Simulation summary

When IrMo$_{2}$Rh [No. 25] is calculated with DFT-r2SCAN, the density of states within about 0.4 eV of the Fermi energy is 0.737 states/eV per atom.